DFT results

NiMnTeO$_6$ (P4$_2$nm, tetragonal) was studied in DFT (r2SCAN), where its D$_{calc}$ equals 6.09 g/cm³ and its energy of cohesion equals 4.46 eV per atom.
NaCuZrS$_3$ (Cmcm, orthorhombic) was studied in DFT (r2SCAN), where its energy change ΔE on giving off solid S equals 1.24 eV per atom and its first-stage gravimetric sulfur release capacity equals 6.7 %.
Within r2SCAN+rVV10, LiSrLaF$_6$ (P3, trigonal) is found to have a magnetic moment of 0.00 μ_B/atom.
Within hybrid DFT (HSE06), NaScO$_2$ (I4$_1$/amd, tetragonal) is found to have a magnetic moment of 0.00 μ_B/atom.
Gd$_3$S$_5$ (P1, triclinic) was studied in DFT-PBE, where its magnetic moment equals 0.00 μ_B/atom.
Within r2SCAN+rVV10, sodium orthothiosilicate (Na$_4$SiS$_4$) (P$\bar{4}$3m, cubic) is found to have an atomic volume of 22.5 Å³/atom.
Within hybrid DFT (HSE06), Mg$_2$CdSb$_2$ (P3m1, trigonal) is found to have a computed smallest valence-to-conduction band separation at the same k-point of 1.14 eV, a D$_{calc}$ of 5.09 g/cm³ and a decomposition energy ΔE$_d$ (compound minus competing phases) of 11 meV atom⁻¹.
cesium gadolinium sulfate (CsGd(SO$_4$)$_2$) (R32, rhombohedral) was studied in DFT (r2SCAN), where its formation energy equals -2.22 eV per atom.